Simulation summary

cubic Ni7Ag in Fm-3m
functional: MACE-MPA-0 (machine-learned potential)
shear modulus (Hill average): 79.30 GPa
Young's modulus (Hill average): 208.3 GPa
elastic constant C11: 244.5 GPa
elastic constant C12: 156.7 GPa
elastic constant C44: 117.8 GPa
Poisson's ratio (Hill average): 0.313

Cu2HgSiSe2Te2 in C2
functional: PET-MAD-S 1.6 (machine-learned potential)
shear modulus (Hill average): 23.18 GPa
Young's modulus (Hill average): 61.26 GPa
Poisson's ratio (Hill average): 0.321
longitudinal speed of sound in a polycrystal: 3.729 km/s
transverse speed of sound in a polycrystal: 1.914 km/s
elastic Debye temperature: 217.7 K

tetragonal AlZr2Au3 in P4/mmm
functional: PET-OMAD-S (machine-learned potential)
shear modulus (Hill average): 32.30 GPa
Young's modulus (Hill average): 89.67 GPa
elastic constant C11: 142.5 GPa
elastic constant C12: 129.7 GPa
elastic constant C13: 116.6 GPa
elastic constant C33: 198.2 GPa

Ag6Au2Te3Se in R3
functional: PBEsol
shear modulus (Hill average): 12.04 GPa
Young's modulus (Hill average): 33.89 GPa
highest zone-centre vibration of the computed cell: 198.4 cm⁻¹
energy of mixing from Ag3AuSe2 and Ag3AuTe2 in the R32 structure: 0.208 meV/atom
Poisson's ratio (Hill average): 0.407
longitudinal speed of sound in a polycrystal: 2.944 km/s

rhombohedral Sr4N2HBr in R-3m
functional: PBEsol
shear modulus (Hill average): 30.69 GPa
Young's modulus (Hill average): 75.55 GPa
elastic constant C11: 100.6 GPa
elastic constant C12: 29.29 GPa
elastic constant C13: 23.48 GPa

CoAgGaSe2S in P1
functional: PET-OMat-S (machine-learned potential)
remark: not the ground state
shear modulus (Hill average): 19.39 GPa
Young's modulus (Hill average): 52.47 GPa
Poisson's ratio (Hill average): 0.353
longitudinal speed of sound in a polycrystal: 4.080 km/s
transverse speed of sound in a polycrystal: 1.944 km/s
elastic Debye temperature: 228.9 K

trigonal ScAlWO6 in P-31c
functional: MACE-MPA-0 (machine-learned potential)
shear modulus (Hill average): 83.78 GPa
Young's modulus (Hill average): 214.4 GPa
elastic constant C11: 320.6 GPa
elastic constant C12: 132.7 GPa
elastic constant C13: 99.75 GPa
elastic constant C33: 203.1 GPa

rhombohedral CdAt2 in R-3m
functional: optB88-vdW
shear modulus (Hill average): 7.62 GPa
Young's modulus (Hill average): 19.84 GPa
elastic constant C11: 37.42 GPa
elastic constant C12: 14.17 GPa
elastic constant C13: 8.46 GPa

tetragonal Zr2Ir2BiSb in P-4m2
functional: PET-OMAD-S (machine-learned potential)
shear modulus (Hill average): 51.70 GPa
Young's modulus (Hill average): 138.1 GPa
elastic constant C11: 214.3 GPa
elastic constant C12: 99.96 GPa
elastic constant C13: 107.2 GPa
elastic constant C33: 202.3 GPa

monoclinic Al2PAs in P2_1/m
functional: PET-OMAD-S (machine-learned potential)
shear modulus (Hill average): 33.29 GPa
Young's modulus (Hill average): 85.64 GPa
Poisson's ratio (Hill average): 0.286
Vickers hardness (empirical estimate): 5.027 GPa
longitudinal speed of sound in a polycrystal: 6.120 km/s
transverse speed of sound in a polycrystal: 3.350 km/s

hexagonal LaPtZn in P-6m2
functional: PET-OMAD-S (machine-learned potential)
remark: doubtful: it relaxed to a cell whose proportions differ from the given one's by over 8%
shear modulus (Hill average): 8.79 GPa
Young's modulus (Hill average): 25.43 GPa
elastic constant C11: 127.0 GPa
elastic constant C12: 121.3 GPa
elastic constant C13: 62.75 GPa
elastic constant C33: 70.82 GPa

tetragonal LaY2Cu in P4mm
functional: SevenNet-l3i5 (machine-learned potential)
shear modulus (Hill average): 14.31 GPa
Young's modulus (Hill average): 38.67 GPa
elastic constant C11: 67.34 GPa
elastic constant C12: 29.64 GPa
elastic constant C13: 34.00 GPa
elastic constant C33: 59.02 GPa

rhombohedral Al7P4Sb3 in R3m
functional: PET-OMAD-S (machine-learned potential)
shear modulus (Hill average): 31.73 GPa
Young's modulus (Hill average): 81.99 GPa
elastic constant C11: 109.1 GPa
elastic constant C12: 43.95 GPa
elastic constant C13: 38.74 GPa
elastic constant C33: 131.2 GPa

monoclinic KAgZn3SO3 in Cm
functional: PBEsol
shear modulus (Hill average): 20.20 GPa
Young's modulus (Hill average): 53.73 GPa
highest zone-centre vibration of the computed cell: 602.8 cm⁻¹
Poisson's ratio (Hill average): 0.330
longitudinal speed of sound in a polycrystal: 4.015 km/s
transverse speed of sound in a polycrystal: 2.022 km/s

orthorhombic Al2Co3RhNi2 in Fmmm
functional: PET-OMat-S (machine-learned potential)
shear modulus (Hill average): 48.43 GPa
Young's modulus (Hill average): 132.3 GPa
highest zone-centre vibration of the computed cell: 354.7 cm⁻¹
Poisson's ratio (Hill average): 0.366
longitudinal speed of sound in a polycrystal: 5.396 km/s
transverse speed of sound in a polycrystal: 2.481 km/s

hexagonal Ta3V2N5 in P-6m2
functional: SevenNet-0 (machine-learned potential)
shear modulus (Hill average): 74.92 GPa
Young's modulus (Hill average): 206.4 GPa
elastic constant C11: 437.1 GPa
elastic constant C12: 207.9 GPa
elastic constant C13: 147.9 GPa
elastic constant C33: 663.1 GPa

ScIr2CuB2 in Cmmm
functional: PET-OMat-S (machine-learned potential)
shear modulus (Hill average): 99.72 GPa
Young's modulus (Hill average): 257.9 GPa
Poisson's ratio (Hill average): 0.293
longitudinal speed of sound in a polycrystal: 5.475 km/s
transverse speed of sound in a polycrystal: 2.962 km/s
elastic Debye temperature: 423.7 K

rhombohedral AlB4P3As2 in R3m
functional: SG4
shear modulus (Hill average): 82.75 GPa
Young's modulus (Hill average): 204.8 GPa
elastic constant C11: 249.4 GPa
elastic constant C12: 46.03 GPa
elastic constant C13: 67.64 GPa
elastic constant C33: 322.4 GPa

Sc2SSe2 in Immm
functional: MACE-MPA-0 (machine-learned potential)
shear modulus (Hill average): 33.46 GPa
Young's modulus (Hill average): 79.57 GPa
Poisson's ratio (Hill average): 0.189
longitudinal speed of sound in a polycrystal: 4.692 km/s
transverse speed of sound in a polycrystal: 2.905 km/s
elastic Debye temperature: 333.2 K

rhombohedral KLi2Ag2NBr2 in R-3m
functional: PET-OMat-S (machine-learned potential)
shear modulus (Hill average): 7.14 GPa
Young's modulus (Hill average): 19.94 GPa
elastic constant C11: 38.39 GPa
elastic constant C12: 23.01 GPa
elastic constant C13: 25.54 GPa
elastic constant C33: 78.28 GPa

orthorhombic Mn2FeNi in Pmm2
functional: MACE-MPA-0 (machine-learned potential)
shear modulus (Hill average): 84.42 GPa
Young's modulus (Hill average): 214.2 GPa
Poisson's ratio (Hill average): 0.269
longitudinal speed of sound in a polycrystal: 5.588 km/s
transverse speed of sound in a polycrystal: 3.143 km/s
elastic Debye temperature: 469.6 K

tetragonal NaAlSe2 in I-42d
functional: PET-OMAD-S (machine-learned potential)
shear modulus (Hill average): 11.09 GPa
Young's modulus (Hill average): 29.51 GPa
elastic constant C11: 65.18 GPa
elastic constant C12: 25.26 GPa
elastic constant C13: 25.47 GPa
elastic constant C33: 24.09 GPa

Au2InSn in R3m
functional: PET-OMAD-S (machine-learned potential)
shear modulus (Hill average): 5.03 GPa
Young's modulus (Hill average): 14.76 GPa
elastic constant C11: 84.08 GPa
elastic constant C12: 79.14 GPa
elastic constant C13: 72.27 GPa
elastic constant C33: 84.79 GPa

trigonal InGa5As6 in P3m1
functional: MACE-MPA-0+D3(BJ) (machine-learned potential)
shear modulus (Hill average): 31.00 GPa
Young's modulus (Hill average): 80.72 GPa
elastic constant C11: 117.2 GPa
elastic constant C12: 45.95 GPa
elastic constant C13: 38.70 GPa
elastic constant C33: 130.1 GPa

rhombohedral HfGeS2 in R-3m
functional: PET-OMat-S (machine-learned potential)
shear modulus (Hill average): 30.25 GPa
Young's modulus (Hill average): 76.86 GPa
elastic constant C11: 104.3 GPa
elastic constant C12: 37.41 GPa
elastic constant C13: 19.51 GPa
elastic constant C33: 142.0 GPa

cubic Ba2RuTaO6 in Fm-3m
functional: PET-OMat-S (machine-learned potential)
shear modulus (Hill average): 79.43 GPa
Young's modulus (Hill average): 204.8 GPa
elastic constant C11: 275.0 GPa
elastic constant C12: 105.7 GPa
elastic constant C44: 76.12 GPa
Poisson's ratio (Hill average): 0.289

trigonal Cd3Zn3S2Te4 in P3m1
functional: Stillinger-Weber (force field)
shear modulus (Hill average): 23.99 GPa
Young's modulus (Hill average): 62.83 GPa
elastic constant C11: 85.11 GPa
elastic constant C12: 39.93 GPa
elastic constant C13: 36.90 GPa
elastic constant C33: 96.85 GPa

orthorhombic SrAg2SiS4 in I222
functional: PET-OMat-S (machine-learned potential)
shear modulus (Hill average): 16.34 GPa
Young's modulus (Hill average): 43.51 GPa
Poisson's ratio (Hill average): 0.331
longitudinal speed of sound in a polycrystal: 3.905 km/s
transverse speed of sound in a polycrystal: 1.961 km/s
elastic Debye temperature: 232.1 K

orthorhombic Co2RhNi3Mg6 in Immm
functional: SevenNet-l3i5 (machine-learned potential)
shear modulus (Hill average): 32.28 GPa
Young's modulus (Hill average): 87.42 GPa
Poisson's ratio (Hill average): 0.354
longitudinal speed of sound in a polycrystal: 5.211 km/s
transverse speed of sound in a polycrystal: 2.477 km/s
elastic Debye temperature: 342.0 K

rhombohedral Sc2GeTe in R-3m
functional: PET-OMat-S (machine-learned potential)
shear modulus (Hill average): 37.55 GPa
Young's modulus (Hill average): 94.02 GPa
energy relative to the P63/mmc structure: 20.46 meV/atom
Poisson's ratio (Hill average): 0.252
longitudinal speed of sound in a polycrystal: 4.701 km/s
transverse speed of sound in a polycrystal: 2.707 km/s

K2LiOCl in P4/mmm
functional: PET-MAD-S 1.6 (machine-learned potential)
shear modulus (Hill average): 18.80 GPa
Young's modulus (Hill average): 47.03 GPa
elastic constant C11: 64.98 GPa
elastic constant C12: 12.80 GPa
elastic constant C13: 9.39 GPa
elastic constant C33: 93.18 GPa

tetragonal Pd2InGa in P4/mmm
functional: PBEsol
shear modulus (Hill average): 36.89 GPa
Young's modulus (Hill average): 101.9 GPa
elastic constant C11: 176.9 GPa
elastic constant C12: 130.8 GPa
elastic constant C13: 124.0 GPa
elastic constant C33: 180.0 GPa